DFT results

Task: estimate the rev-vdW-DF2 result for the band of the rock of CH3 bonded to N (the 3rd highest in wavenumber of 4 such; one mode per cell) at the reacting site after the step SiMe3(NMe2) → SiMe3* + NMe2* on clean α-quartz SiO2(0001), its surface capped by siloxane (Si-O-Si) bridges (A_cell = 1.4 nm²) (remark: not checked against measurements; the product may have lower forms).
Answer: IR band intensity per simulation cell (electric field along the surface normal) 0.0 km/mol